Q: What does BEEF-vdW give for the (001) surface of ZrTiGe [I4/mmm] (7.4 Å film)?
A: The electronic DOS in a window of about ±0.2 eV centered on the Fermi energy is 1.281 states/eV per atom.